Computed values

ScO2 (C2/m, #12) ((001)-plane biaxial strain: -2.4%) was studied in r2SCAN (remark: doubtful: two programs disagree under PBEsol), where its elastic strain energy equals 12.94 meV per atom. Within HSE06, Co4MnTe6 (R-3, #148) ((0001)-plane biaxial strain: -3%) (remark: not the ground state; doubtful) is found to have an elastic strain energy of 8.425 meV per atom and a mean in-plane stress (negative in compression) of -1.581 GPa. Within EAM (force field), β-Co (uniaxially strained by -2% along [001]) is found to have an elastic strain energy of 2.127 meV per atom and a stress along the uniaxial loading direction (positive for tension) of -2.864 GPa. Within PET-OMAD-S+D3(BJ) (machine-learned potential), monoclinic WMgO4 (uniaxially strained by +1.5% along [100]) is found to have an elastic strain energy of 1.153 meV per atom and a stress along the uniaxial loading direction (positive for tension) of 2.303 GPa. Within r2SCAN, rock-salt YN (Fm-3m, #225) ((110)-plane biaxial strain: -1.6%) is found to have an elastic strain energy of 9.611 meV per atom and a mean in-plane stress (negative in compression) of -6.490 GPa. InSiTe3 (P-31m, #162) (under +4.5% shear between [11-20] and [1-100]) was studied in SevenNet-0+D3(BJ) (machine-learned potential), where its elastic strain energy equals 2.160 meV per atom and its σ_shear equals 0.505 GPa. chalcopyrite AgAlSe2 (I-42d) (-0.8% uniaxial strain along [110]) was studied in PET-OMat-S (machine-learned potential), where its elastic strain energy equals 0.231 meV per atom and its stress along the uniaxial loading direction (positive for tension) equals -0.396 GPa. tetragonal BaTiO3 (P4mm) (+2.4% uniaxial strain along [110], other dimensions held) was studied in CHGNet 0.3.0 (machine-learned potential), where its elastic strain energy equals 6.470 meV per atom and its stress along the uniaxial loading direction (positive for tension) equals 6.168 GPa. Within rev-vdW-DF2, PoSe2 (R-3m, #166) (+3% strain along [1-100], no Poisson relaxation) is found to have an elastic strain energy of 5.366 meV per atom and a stress along the uniaxial loading direction (positive for tension) of 1.987 GPa. Al2PAs (R3m, #160) ((10-10)-plane biaxial strain: -2.4%, cell clamped out of plane) was studied in PET-OMAD-S (machine-learned potential), where its elastic strain energy equals 15.12 meV per atom and its mean in-plane stress (negative in compression) equals -4.822 GPa. Within PET-OMat-S (machine-learned potential), Zn3CuPt4 (I4/mmm, #139) ((110)-plane biaxial strain: +1.5%) is found to have an elastic strain energy of 5.445 meV per atom and a mean in-plane stress (negative in compression) of 3.958 GPa. Ga3Al2AsNP3 (C2221) (+0.5% biaxial strain in the (001) plane) was studied in r2SCAN, where its elastic strain energy equals 0.497 meV per atom and its mean in-plane stress (negative in compression) equals 0.803 GPa. Within PBEsol, pyrochlore Sc2Si2O7 (under +4.5% shear between [001] and [110]) is found to have an elastic strain energy of 8.172 meV per atom and a σ_shear of 6.372 GPa. CdNaI3 (R-3, #148) ((0001)-plane biaxial strain: -1%) was studied in PET-OMat-S (machine-learned potential), where its elastic strain energy equals 0.852 meV per atom and its mean in-plane stress (negative in compression) equals -0.327 GPa. Ti3Te4 (R-3) (+1% biaxial strain in the (0001) plane) was studied in HISS+SOC, where its elastic strain energy equals 0.791 meV per atom and its mean in-plane stress (negative in compression) equals 0.473 GPa. Within MACE-MPA-0 (machine-learned potential), Ti2CaBaO6 (Pmm2, #25) ((100)-plane biaxial strain: +1.2%) is found to have an elastic strain energy of 1.753 meV per atom and a mean in-plane stress (negative in compression) of 1.754 GPa. Within r2SCAN, Bi2TeO6 (Cmce) (+2% uniaxial strain along [010]) is found to have an elastic strain energy of 1.552 meV per atom and a stress along the uniaxial loading direction (positive for tension) of 2.240 GPa. Te2Se (R3m, #160) ((0001)-plane biaxial strain: -1.2%) was studied in r²SCAN+D3(BJ), where its elastic strain energy equals 2.320 meV per atom and its mean in-plane stress (negative in compression) equals -0.997 GPa. Within PBEsol, BiLaZn2O6 (R-3, #148) (under +3.6% shear between [11-20] and [1-100]) is found to have an elastic strain energy of 3.238 meV per atom and a σ_shear of 2.030 GPa. Within PET-MAD-S 1.6+D3(BJ) (machine-learned potential), Ta2Se5 (Pmmn, #59) ((001)-plane biaxial strain: -2%) is found to have an elastic strain energy of 5.941 meV per atom and a mean in-plane stress (negative in compression) of -1.454 GPa. epsilon-InSe (P-6m2) (+2.4% uniaxial strain along [11-20]) was studied in MACE-MPA-0+D3(BJ) (machine-learned potential), where its elastic strain energy equals 2.781 meV per atom and its stress along the uniaxial loading direction (positive for tension) equals 1.204 GPa. corundum-type V2O3 (uniaxially strained by +2% along [11-20]) was studied in SevenNet-0 (machine-learned potential), where its elastic strain energy equals 1.044 meV per atom and its stress along the uniaxial loading direction (positive for tension) equals 1.661 GPa. In3AlSbP2As (Ima2) (-2% biaxial strain in the (001) plane) was studied in PBEsol, where its elastic strain energy equals 5.648 meV per atom and its mean in-plane stress (negative in compression) equals -1.707 GPa. SrMgZnF6 (P312) (+1% biaxial strain in the (0001) plane, other dimensions held) was studied in PET-MAD-S 1.6+D3(BJ) (machine-learned potential), where its elastic strain energy equals 1.554 meV per atom and its mean in-plane stress (negative in compression) equals 1.760 GPa.